According to r²SCAN+rVV10, a free-standing (-111) film of 6 cation layers cut from monoclinic (P21/c) HfO2 (with 2 H2O taken up on each face, doped with 2 Gd for Hf and 1 O vacancy per 44 Å² cell, dopants in the second cation layer) (remark: this method missed its lab check) has a segregation energy referenced to dopants in the middle of the film (negative when segregation is favored) of -0.273 eV per Gd.